Q: What does DFT-r2SCAN give for La$_{6}$Ni$_{6}$P$_{17}$ [I$\bar{4}$3m]?
A: The superconducting transition temperature for μ* = 0.10 is 0.00 K and the superconducting transition temperature for μ* = 0.16 is 0.00 K.

Q: What does DFT-r2SCAN give for Nb$_{2}$Ni [I4/mcm]?
A: The superconducting transition temperature for μ* = 0.10 is 8.1 K and the superconducting transition temperature for μ* = 0.16 is 4.5 K.

Task: estimate the DFT-r2SCAN result for Sc$_{2}$GeSe [R$\bar{3}$m].
Answer: superconducting transition temperature for μ* = 0.10 0.00 K and superconducting transition temperature for μ* = 0.16 0.00 K

Task: estimate the DFT-r2SCAN result for Ni$_{9}$Ge$_{2}$S$_{2}$ [I$\bar{4}$m2].
Answer: superconducting transition temperature for μ* = 0.10 0.19 K and superconducting transition temperature for μ* = 0.16 0.00 K

Task: estimate the PBEsol + SOC result for La2RhIrB2N2 [P-4m2].
Answer: superconducting transition temperature for μ* = 0.10 0.18 K and superconducting transition temperature for μ* = 0.16 0.00 K

Q: What does DFT-r2SCAN give for Y$_{3}$Ni$_{2}$Ge$_{3}$ [Cmcm]?
A: The superconducting transition temperature for μ* = 0.10 is 0.00 K and the superconducting transition temperature for μ* = 0.16 is 0.00 K.

Task: estimate the DFT-r2SCAN result for MgTiRh [P4/nmm].
Answer: superconducting transition temperature for μ* = 0.10 0.00 K and superconducting transition temperature for μ* = 0.16 0.00 K

Q: What does DFT-r2SCAN give for cubic Laves phase SrAl$_{2}$?
A: The superconducting transition temperature for μ* = 0.10 is 1.5 K and the superconducting transition temperature for μ* = 0.16 is 0.28 K.

Task: estimate the PBEsol + SOC result for Nb$_{4}$GaSnC$_{2}$ [P$\bar{6}$m2].
Answer: superconducting transition temperature for μ* = 0.10 2.4 K and superconducting transition temperature for μ* = 0.16 0.65 K

Q: What does PBEsol + SOC give for BaAuSn$_{3}$ [I4mm]?
A: The superconducting transition temperature for μ* = 0.10 is 0.00 K and the superconducting transition temperature for μ* = 0.16 is 0.00 K.

Q: What does PBEsol + SOC give for RhAuZn$_{2}$ [P4/mmm]?
A: The superconducting transition temperature for μ* = 0.10 is 0.00 K and the superconducting transition temperature for μ* = 0.16 is 0.00 K.

Task: estimate the DFT-r2SCAN result for Sr$_{2}$Pb$_{3}$ [P4/mbm].
Answer: superconducting transition temperature for μ* = 0.10 2.6 K and superconducting transition temperature for μ* = 0.16 1.5 K

Task: estimate the DFT-r2SCAN result for Y$_{6}$S$_{5}$ [C2/m].
Answer: superconducting transition temperature for μ* = 0.10 0.58 K and superconducting transition temperature for μ* = 0.16 0.00 K

Q: What does DFT-r2SCAN give for CsCl-type CuBe?
A: The superconducting transition temperature for μ* = 0.10 is 0.27 K and the superconducting transition temperature for μ* = 0.16 is 0.00 K.

Task: estimate the DFT-r2SCAN result for MnP-type nickel monosilicide [Pnma].
Answer: superconducting transition temperature for μ* = 0.10 0.00 K and superconducting transition temperature for μ* = 0.16 0.00 K

Q: What does PBEsol + SOC give for B2 YTl?
A: The superconducting transition temperature for μ* = 0.10 is 0.00 K and the superconducting transition temperature for μ* = 0.16 is 0.00 K.

Q: What does DFT-r2SCAN give for ScZr$_{2}$N$_{3}$ [Immm]?
A: The superconducting transition temperature for μ* = 0.10 is 5.7 K and the superconducting transition temperature for μ* = 0.16 is 1.9 K.

Task: estimate the DFT-r2SCAN result for Mo5As4 [I4/m].
Answer: superconducting transition temperature for μ* = 0.10 1.3 K and superconducting transition temperature for μ* = 0.16 0.22 K

Q: What does DFT-r2SCAN give for Sc$_{2}$InS [R3m]?
A: The superconducting transition temperature for μ* = 0.10 is 0.00 K and the superconducting transition temperature for μ* = 0.16 is 0.00 K.

Q: What does PBEsol + SOC give for Y$_{2}$BiSb [R$\bar{3}$m]?
A: The superconducting transition temperature for μ* = 0.10 is 0.00 K and the superconducting transition temperature for μ* = 0.16 is 0.00 K.

Task: estimate the DFT-r2SCAN result for SrGaSn [P6$_{3}$/mmc].
Answer: superconducting transition temperature for μ* = 0.10 0.00 K and superconducting transition temperature for μ* = 0.16 0.00 K

Q: What does DFT-r2SCAN give for rock-salt NbC [Fm-3m]?
A: The superconducting transition temperature for μ* = 0.10 is 20 K and the superconducting transition temperature for μ* = 0.16 is 13 K.

Task: estimate the DFT-r2SCAN result for ZrRe$_{2}$ [P6$_{3}$/mmc].
Answer: superconducting transition temperature for μ* = 0.10 11 K and superconducting transition temperature for μ* = 0.16 7.2 K

Q: What does DFT-r2SCAN give for HfCuSi$_{2}$ [P4/nmm]?
A: The superconducting transition temperature for μ* = 0.10 is 0.67 K and the superconducting transition temperature for μ* = 0.16 is 0.00 K.

Task: estimate the PBEsol + SOC result for HfZr3N [Pm-3m].
Answer: superconducting transition temperature for μ* = 0.10 1.8 K and superconducting transition temperature for μ* = 0.16 0.54 K

Task: estimate the PBEsol + SOC result for MoSi2-type TaNi$_{2}$.
Answer: superconducting transition temperature for μ* = 0.10 0.00 K and superconducting transition temperature for μ* = 0.16 0.00 K

Q: What does DFT-r2SCAN give for YRh2GeSi [I4mm]?
A: The superconducting transition temperature for μ* = 0.10 is 0.60 K and the superconducting transition temperature for μ* = 0.16 is 0.00 K.

Q: What does DFT-r2SCAN give for La$_{2}$NiSb$_{4}$ [P$\bar{4}$m2]?
A: The superconducting transition temperature for μ* = 0.10 is 0.49 K and the superconducting transition temperature for μ* = 0.16 is 0.00 K.

Q: What does DFT-r2SCAN give for Nb$_{3}$Au$_{2}$ [I4/mmm]?
A: The superconducting transition temperature for μ* = 0.10 is 1.9 K and the superconducting transition temperature for μ* = 0.16 is 0.52 K.

Task: estimate the PBEsol + SOC result for Li$_{2}$CdSn [Fm$\bar{3}$m].
Answer: superconducting transition temperature for μ* = 0.10 2.6 K and superconducting transition temperature for μ* = 0.16 1.3 K

Q: What does DFT-r2SCAN give for Sc3Rh4In [R-3m]?
A: The superconducting transition temperature for μ* = 0.10 is 0.00 K and the superconducting transition temperature for μ* = 0.16 is 0.00 K.

Q: What does DFT-r2SCAN give for SrPd2As2 [I4/mmm]?
A: The superconducting transition temperature for μ* = 0.10 is 2.1 K and the superconducting transition temperature for μ* = 0.16 is 0.97 K.